According to r2SCAN on HSE06 geometries, substitutional O on the P site paired with an In monovacancy in cubic InP in #216 (charge -1, spin 1/2, about Cs symmetry, nucleus: P with 4 In at 2.56 to 2.58 Å, 4.06 Å from the atom with the most spin, mean of 2 alike) has a Voronoi spin population of the atom of 0.044 electrons.
At the r2SCAN on HSE06 geometries level, Mg on Hf's site next to a vacancy of O in HfO2 in Pca21 (charge -1, spin 1/2, on the O site with 3 Hf at a mean 2.10 Å, about C1 symmetry, nucleus: Hf with 7 O at 2.04 to 2.27 Å, 3.52 Å from the atom with the most spin) (remark: the electron may be partly the host's own) shows a Voronoi spin population of the atom of 0.007 electrons.
At the PBEsol on HSE06 geometries level, a C-on-Si antisite defect paired with substitutional P on the Si site in 4H-SiC (4H polytype, charge 0, spin 1/2, on the quasi-cubic site of Si and the quasi-cubic site of Si, about C1 symmetry, nucleus: Si with 4 C at 1.88 to 1.89 Å, 2.67 Å from the atom with the most spin) (remark: this charge is never the stable one) shows a Voronoi spin population of the atom of 0.041 electrons.
According to PBEsol on HSE06 geometries, substitutional Cl on the O site paired with substitutional Ga on the Al site in sapphire (Al2O3) (charge 0, spin 1/2, about C1 symmetry, nucleus: Cl with 3 Al at 2.13 to 2.23 Å and 1 Ga at 2.43 Å, part of the defect, 2.43 Å from the atom with the most spin) (remark: this charge is never the stable one) has a Voronoi spin population of the atom of 0.047 electrons.
At the DD-PBE0 on HSE06 geometries level, substitutional Al on the Sn site paired with substitutional Al on the Sn site in tetragonal rutile SnO2 (charge -1, spin 1/2, about Cs symmetry, nucleus: Sn with 6 O at 2.04 to 2.21 Å, 2.21 Å from the atom with the most spin) shows a Voronoi spin population of the atom of -0.006 electrons.
At the DFT-HSE06 level, substitutional Si on the Ga site paired with a Ga monovacancy in cubic GaP (charge +1, spin 3/2, about Cs symmetry, nucleus: P with 4 Ga at 2.36 to 2.37 Å, 6.7 Å from the atom with the most spin, mean of 2 alike) (remark: the ground state is unsure) shows a Voronoi spin population of the atom of 0.046 electrons, a site-projected net spin of s character (PAW sphere) of 0.002 electrons and a site-projected net spin of p character (PAW sphere) of 0.028 electrons.
At the r2SCAN on HSE06 geometries level, substitutional Li on the Al site paired with substitutional O on the N site in wurtzite AlN (charge 0, spin 1/2, about Cs symmetry, nucleus: N with 3 Al at 1.82 to 1.85 Å and 1 Li at 1.92 Å, 3.31 Å from the atom with the most spin, mean of 2 alike) shows a Voronoi spin population of the atom of 0.064 electrons.
At the DFT-HSE06 level, substitutional Al on the Zr site paired with substitutional Ti on the Hf site in HfZrO4 in #7 (polar orthorhombic phase, Hf and Zr in alternate (001) planes, charge -2, spin 1/2, about C1 symmetry, nucleus: Ti with 6 O at 2.02 to 2.20 Å, part of the defect and with the most spin) shows a Voronoi spin population of the atom of 0.900 electrons, a site-projected net spin of s character (PAW sphere) of 0.006 electrons, a site-projected net spin of p character (PAW sphere) of 0.006 electrons and an integrated d spin density inside the atomic PAW sphere of 0.869 electrons.
At the DD-PBE0 on HSE06 geometries level, a substitutional Au atom paired with a substitutional Sb atom in diamond cubic Si (charge -1, spin 1/2, about Cs symmetry, nucleus: Si with 4 Si at 2.36 to 2.37 Å, 3.8 Å from the atom with the most spin, mean of 2 alike) shows a Voronoi spin population of the atom of 0.042 electrons.
At the PBEsol on HSE06 geometries level, Mo on Zr's site in monoclinic ZrO2 in P21/c (charge +1, spin 1/2, about C1 symmetry, nucleus: Zr with 7 O at 2.05 to 2.27 Å, 3.43 Å from the atom with the most spin) shows a Voronoi spin population of the atom of 0.009 electrons.
According to DFT-HSE06, substitutional Cd on the In site in bixbyite In2O3 (charge +1, spin 1, on the In site with 6 O at a mean 2.19 Å, about C2 symmetry, nucleus: Cd with 6 O at 2.15 to 2.36 Å, part of the defect, 2.34 Å from the atom with the most spin) (remark: a lower, rearranged state exists) has a Voronoi spin population of the atom of 0.069 electrons, a site-projected net spin of s character (PAW sphere) of -0.032 electrons, a site-projected net spin of p character (PAW sphere) of -0.029 electrons, an integrated d spin density inside the atomic PAW sphere of 0.122 electrons and a f-orbital spin population in the atom's PAW sphere of 0.005 electrons.
According to DFT-HSE06, Cu on Ge's site in diamond-cubic Ge in Fd-3m (at the measured lattice, charge -2, spin 1/2, about Cs symmetry, nucleus: Ge with 4 Ge at 2.45 to 2.46 Å, 4.1 Å from the atom with the most spin, mean of 2 alike) (remark: probably depends on the cell's size; sensitive to the k-mesh) has a Voronoi spin population of the atom of 0.030 electrons, a site-projected net spin of s character (PAW sphere) of 0.002 electrons, a site-projected net spin of p character (PAW sphere) of 0.018 electrons and an integrated d spin density inside the atomic PAW sphere of 0.001 electrons.
According to DD-PBE0 on HSE06 geometries, substitutional P on the Si site paired with substitutional Ti on the Hf site in hafnon (HfSiO4) (charge 0, spin 1/2, about C2v symmetry, nucleus: Ti with 8 O at 2.08 to 2.63 Å, part of the defect and with the most spin) has a Voronoi spin population of the atom of 0.924 electrons.
According to r2SCAN on HSE06 geometries, a substitutional Rh atom in cubic C in #227 (charge 0, spin 1/2, about C3v symmetry, nucleus: C with 3 C at 1.49 Å and 1 Rh at 1.83 Å, with the most spin) has a Voronoi spin population of the atom of 0.336 electrons.
At the r2SCAN on HSE06 geometries level, a Ga-on-As antisite defect paired with an As monovacancy in cubic GaAs (charge 0, spin 1/2, about C1 symmetry, nucleus: Ga with 3 As at 2.47 to 2.50 Å and 1 Ga at 2.58 Å, 2.58 Å from the atom with the most spin) shows a Voronoi spin population of the atom of 0.123 electrons.
According to DD-PBE0 on HSE06 geometries, substitutional Pd on the Ga site in β-Ga2O3 (charge -1, spin 1, on the Ga site with 6 O at a mean 2.00 Å, about Cs symmetry, nucleus: Ga with 4 O at 1.84 Å, 3.29 Å from the atom with the most spin) has a Voronoi spin population of the atom of 0.000 electrons.
At the PBEsol on HSE06 geometries level, substitutional Al on the Si site paired with a Li interstitial in α-quartz SiO2 in #154 (charge +1, spin 1/2, about C1 symmetry, nucleus: Si with 4 O at 1.60 to 1.64 Å, 3.85 Å from the atom with the most spin) (remark: HSE06, which gave the structure, may spread the hole too far) shows a Voronoi spin population of the atom of -0.001 electrons.
According to r2SCAN on HSE06 geometries, substitutional Zr on the Y site paired with an O monovacancy in C-type Y2O3 (charge 0, spin 1/2, on the Y site with 6 O at a mean 2.28 Å, about C1 symmetry, nucleus: Y with 5 O at 2.23 to 2.32 Å, 4.3 Å from the atom with the most spin) has a Voronoi spin population of the atom of 0.096 electrons.
At the r2SCAN on HSE06 geometries level, substitutional Bi on the Si site in sinoite (Si2N2O) (charge 0, spin 1/2, about C1 symmetry, nucleus: Si with 1 O at 1.63 Å and 3 N at 1.68 to 1.72 Å, 4.67 Å from the atom with the most spin) shows a Voronoi spin population of the atom of 0.002 electrons.
According to r2SCAN on HSE06 geometries, substitutional Ag on the Ge site in tetragonal GeO2 (charge -1, spin 1, about D2h symmetry, nucleus: Ag with 6 O at 2.04 to 2.06 Å, part of the defect and with the most spin) has a Voronoi spin population of the atom of 0.896 electrons.
According to DD-PBE0 on HSE06 geometries, a vanadium interstitial in zinc-blende SiGe (an ordered alloy, charge 0, spin 1/2, about C3v symmetry, nucleus: Si with 4 Ge at 2.38 to 2.42 Å and 1 V at 2.53 Å, 2.53 Å from the atom with the most spin) (remark: the ground state is unsure) has a Voronoi spin population of the atom of 0.015 electrons.
At the r2SCAN on HSE06 geometries level, substitutional Hg on the Si site in beta-Si3N4 (charge -1, spin 1/2, about Cs symmetry, nucleus: Si with 4 N at 1.69 to 1.73 Å, 1.69 Å from the atom with the most spin) shows a Voronoi spin population of the atom of 0.004 electrons.
At the PBEsol on HSE06 geometries level, substitutional Ag on the Ga site in wurtzite GaN (charge -1, spin 1/2, about C3v symmetry, nucleus: Ag with 4 N at 2.14 to 2.20 Å, part of the defect, 2.14 Å from the atom with the most spin) shows a Voronoi spin population of the atom of 0.291 electrons.